First-principles data

The etch step (*Si)3Si(OH) + HF(g) → (*Si)3SiF + H2O(g) (HF replacing OH) on Si(111), with one OH on each top Si atom (1.15 nm² cell) was studied in r2SCAN+rVV10 (remark: this method missed its lab check on barriers), where its reaction barrier with respect to the adsorbed reactant equals 0.81 eV, its energy of the TS referenced to the separated reactants equals 0.01 eV and its reverse barrier from the adsorbed products equals 0.65 eV. Within r2SCAN+rVV10, the reaction In-O-H* + Hf(NMe2)4 → In-O-Hf(NMe2)3* + HNMe2 (next cycle's ligand exchange; following O-H* + InMe3 → O-InMe2* + CH4 and then O-InMe2* + H2O → O-InMe(OH)* + CH4 and then O-InMe(OH)* + H2O → O-In(OH)2* + CH4; the grafted In is bonded to one O and one OH of the surface) on α-cristobalite SiO2(101) with 4.9 single silanols per nm² (1.63 nm² cell) (remark: this method missed its lab check on barriers; a barrierless path may exist; a lower path may exist) is found to have an activation energy with respect to the adsorbed reactant of 0.46 eV, an apparent barrier referenced to separated reactants of -1.84 eV, a reverse barrier from the adsorbed products of 1.08 eV and an overall reaction barrier, maximum energy rise from any state to a subsequent state, including product desorption of 1.47 eV.